Within r²SCAN, Sr2CoAuN [P4/mmm, #123] is found to have an elastic constant (C11) of 122 GPa, an elastic constant (C12) of 30.0 GPa, an elastic constant (C13) of 28.0 GPa, an elastic constant (C33) of 234 GPa, an elastic constant (C44) of 27.2 GPa and an elastic constant (C66) of 23.0 GPa.

Cs2LiCuF6 [P-3m1] was studied in r²SCAN, where its nearest neighbours (Cu–F) equals 1.90 Å, its nearest neighbours (Li–F) equals 2.01 Å and its nearest neighbours (Cs–F) equals 3.12 Å.

Ag2MnPuO6 [R-3, #148] was studied in r²SCAN shifted to the HSE06 gap, where its refractive index at long wavelengths equals 3.35, its electronic permittivity equals 11.2, its refractive index at 589 nm equals 2.99, its birefringence at long wavelengths equals 0.247, its birefringence at 589 nm equals 0.587 and its onset of direct absorption at 1 per μm equals 1.16 eV.

Within r²SCAN, Ba2AuIn7 [P-4m2, #115] is found to have an electrons per atom (filled shells, Ba 5p) of 6.0, a band centre from the Fermi level (filled shells, Ba 5p) of -14.09 eV, an electrons per atom (filled shells, Au 5d) of 9.7, a band centre from the Fermi level (filled shells, Au 5d) of -4.33 eV, an electrons per atom (filled shells, In 5s) of 1.2 and a band centre from the Fermi level (filled shells, In 5s) of -5.71 eV.

Zr2NiPdCu2Ga2 [P-4m2, #115] was studied in r²SCAN, where its interband ε2 (0.5 eV) equals 13, its interband ε2 (0.75 eV) equals 34, its interband ε2 (1 eV) equals 35, its interband ε2 (1.25 eV) equals 28, its interband ε2 (1.5 eV) equals 22 and its interband ε2 (2 eV) equals 16.

Sr2Rh3Sb [P63/mmc] was studied in r²SCAN, where its interband ε2 (0.5 eV) equals 58, its interband ε2 (0.75 eV) equals 45, its interband ε2 (1 eV) equals 44, its interband ε2 (1.25 eV) equals 28, its interband ε2 (1.5 eV) equals 20 and its interband ε2 (2 eV) equals 16.

Within r²SCAN, Nd2Te4O11 [C2/c, #15] is found to have a formation energy of -1.96 eV per atom.

ScZrCoRh [F-43m, #216] was studied in r²SCAN, where its colour CIELAB (L*) equals 75, its colour CIELAB (a*) equals 2, its colour CIELAB (b*) equals 4 and its colour CIELAB (C*) equals 5.

Within r²SCAN, SrAu2InAl [I-4m2] is found to have an interband ε2 (0.5 eV) of 46, an interband ε2 (0.75 eV) of 21, an interband ε2 (1 eV) of 14, an interband ε2 (1.25 eV) of 25, an interband ε2 (1.5 eV) of 22 and an interband ε2 (2 eV) of 18.

Within r²SCAN, CdZnO2 [Cm] is found to have a distance to the next valence band of 0.16 eV.

Within r²SCAN, MgSnSiO5 [C2/c, #15] is found to have a hydrostatic bulk modulus of 91.5 GPa.

Within r²SCAN, SrAgSi [P-6m2, #187] is found to have a mean Bader charge (Sr) of 1.42 e, a mean Bader charge (Ag) of -0.73 e and a mean Bader charge (Si) of -0.69 e.

HfTi3N2 [C2/m, #12] was studied in r²SCAN, where its plasma frequency equals 2.44 eV, its rms Fermi velocity equals 2.16 ×10⁵ m/s, its resistivity times mean free path equals 19.4 ×10⁻¹⁶ Ω m², its lowest plasma frequency equals 1.69 eV, its highest plasma frequency equals 3.17 eV and its resistivity times mean free path along best axis equals 12.1 ×10⁻¹⁶ Ω m².

Cs3K2IrO6 [C2/m] was studied in r²SCAN, where its Curie temperature equals 64 K, its mean field temperature equals 94 K, its Curie Weiss temperature equals 94 K and its magnon bandwidth equals 51 meV.

Fe4CoSi [P4/mmm, #123] was studied in r²SCAN (remark: metallic, and in good metals electrons carry most of the heat), where its bulk over shear modulus equals 1.93, its longitudinal sound speed equals 6.58 km/s, its transverse sound speed equals 3.64 km/s, its mean sound speed equals 4.06 km/s, its Debye temperature equals 541 K and its minimum lattice thermal conductivity equals 1.5 W/(m K).

K2B10O14(OH)4·H2O [P-1, #2] was studied in r²SCAN + spin-orbit coupling, where its valence spin splitting equals 0.00 meV, its valence spin splitting coefficient α equals 0.00 eV Å, its conduction spin splitting equals 0.00 meV and its conduction spin splitting coefficient α equals 0.00 eV Å.

Within HSE, RbLiThS3 [Cmcm, #63] is found to have a computed band gap of 3.75 eV.

Nb2PtSe2S4 [C2/m, #12] was studied in r²SCAN+rVV10, where its bulk modulus equals 45 GPa.

Within r²SCAN+rVV10, SrCaAg2Br6 [R3, #146] is found to have an energy above hull of 37 meV/atom, a cohesive energy of 3.49 eV/atom and a density of 4.51 g/cm³.

Within HSE, La6Cu6O17 [P312] is found to have a computed band gap of 0.00 eV.

Li2CeSnBr8 [P-1] was studied in r²SCAN+rVV10, where its volume equals 31.0 Å³ per atom.

Within r²SCAN+U+rVV10, C2H7MnO8P [P2_1/c, #14] is found to have a formation energy of -1.33 eV per atom.

C12H9Cl4NO [P-1, #2] was studied in r²SCAN+rVV10, where its energy above hull equals 263 meV/atom, its cohesive energy equals 4.85 eV/atom and its density equals 1.70 g/cm³.

Within r²SCAN, MgZr5Sb3 [P6_3/mcm, #193] (remark: metallic, and in good metals electrons carry most of the heat) is found to have a bulk over shear modulus of 1.78, a longitudinal sound speed of 5.17 km/s, a transverse sound speed of 2.93 km/s, a mean sound speed of 3.26 km/s, a Debye temperature of 348 K and a minimum lattice thermal conductivity of 0.79 W/(m K).